Simulation summary

formula, space group, system, theory, remark, result
CdAl₄As₄Se, "R3m, rhombohedral", "selenium-site vacancy (V(Se)), in the growth environment that most promotes this defect", r²SCAN with HSE06 band edges, further charges may be stable, defect formation energy with EF halfway between the VBM and CBM 1.05 eV
Ni₀.₆₆₇Ca₀.₃₃₃Nb₂O₆, "Pbcn, orthorhombic", random solid solution, r²SCAN+U, -, volume per atom 12 Å^3/atom
LiCaYBr₆, "P3̄1c, trigonal", antisite lithium on the calcium sublattice (Li(Ca)), r²SCAN+rVV10 with HSE06 band edges, further charges may be stable, "E_ZPL (electron capture, initial charge 0) 4.08 eV; relaxation energy E_rel (electron capture, initial charge 0) 1.21 eV; average vibrational quantum for electron capture by a centre of charge 0 21 meV; Huang–Rhys factor S (lower bound, electron capture, q = 0) 58.0; classical nonradiative multiphonon (NMP) barrier for electron capture in charge state 0 1.70 eV; emission maximum assuming radiative electron capture by a center of charge 0 2.87 eV"
AgSn₂(PO₄)₃, "R3̄c, rhombohedral", "neutral phosphorus-site vacancy (V(P)), phosphorus chemical potential at its upper limit", r2SCAN, -, energy of formation with atoms fixed at their unrelaxed positions 16.53 eV; variation of the total magnetic moment 1 Bohr magnetons
Ta2VC2, C2/m, "(001) surface, ending in V over TaC", r2SCAN, -, out-of-plane displacement of outer vanadium atoms (positive away from the slab centre) -0.15 Å
CaWF₅(112̄), "C2/c, monoclinic", "terminated by 2 F, with F beneath, from the bulk band edges", HSE06, -, ionization potential (IP) 5.4 eV
Ag₂MgSnS₄, "P4̄2m, tetragonal", "magnesium-site aluminum (Al(Mg)), in the growth environment that most promotes this defect", r²SCAN with HSE06 band edges, further charges may be stable, formation energy in the +1 charge state with the Fermi level at the valence band maximum -0.44 eV; formation energy in the -1 charge state with the Fermi level at the valence band maximum 2.71 eV
Sr₂Bi₂O₇, "Imma, orthorhombic", "antisite strontium on the bismuth sublattice (Sr(Bi)), Wyckoff position 4d (0.25, 0.25, 0.75)", r²SCAN with HSE06 band edges, further charges may be stable, (0/-) CTL above the VBM 1.50 eV; (0/-) CTL below the CBM 0.17 eV; (-/3-) CTL above the VBM 1.56 eV; (-/3-) CTL below the CBM 0.11 eV
CaLaAgTe₃, "P2₁/m, monoclinic", lanthanum-site zirconium (Zr(La)), HSE06, -, (+/0) CTL above the VBM 1.03 eV; (+/0) CTL below the CBM 0.23 eV
ordered Mg₀.₁₂₅Zn₀.₈₇₅O(010), "Cm, monoclinic", "Zn₄O₄-terminated, with MgZn₃O₄ beneath, from the bulk band edges", r2SCAN, -, CBM depth below vacuum 4.8 eV
α-Co₃Sn₂(101), -, "Sn-terminated, with Co₂Sn beneath", r2SCAN, -, mean of the two principal surface stresses (tension positive) 1.0 N/m
Cs(NH₃)NH₂, "Pnma, orthorhombic", "nitrogen-site phosphorus (P(N)), multiplicity 4, Wyckoff letter c, fractional position 0.14, 0.25, 0.38", r²SCAN with HSE06 band edges, -, (+/0) CTL above the VBM 0.94 eV; (+/0) CTL below the CBM 2.99 eV
Cu3Au-type Ni₃Pt, -, dilute Pd dopant, r2SCAN, it replaces Pt; with a chemical potential of -0.36 eV for the replaced atom, dissolution energy from the elemental solute 0.03 eV
CsAs₂Se₃, "Pnma, orthorhombic", "selenium-site antimony (Sb(Se)), multiplicity 4, Wyckoff letter c, fractional position 0.09, 0.25, 0.59", r²SCAN+rVV10 with HSE06 band edges, -, free-to-bound emission linewidth at 300 K (electron capture in charge state 0) 0.29 eV
cubic antiperovskite Ca3GeO, Pm-3m, F on O's site, DD-RSH-CAM, -, (+/0) CTL above the VBM 0.34 eV; (+/0) CTL below the CBM 0.00 eV
Ruddlesden-Popper K₃Zn₂F₇, -, "zinc on the potassium site, 4e site (0, 0, 0.18)", r²SCAN with HSE06 band edges, -, (+/-) CTL above the VBM 4.60 eV; (+/-) CTL below the CBM 2.03 eV